DFT results

compound, space group, theory, atomic volume [Å³ per atom]
Ta7Nb2Bi, C2/m, r2SCAN+rVV10, 19.0